We ran HSE06, on the structure from r²SCAN, of the electrons alone, at long wavelengths on 2H-silicon carbide [P63mc] and found that its n_HSE06 is 2.537 and its Δn (HSE06) is 0.062. Experiment gives it a refractive index of 2.6686 (2H, at 500 nm). Experiment gives SiC (phase not stated) a size of the birefringence of 0.043 (visible). We ran r²SCAN+U on monoclinic Mn5O8 [C2/m] and found that its ΔE_f is -1.98 eV/atom.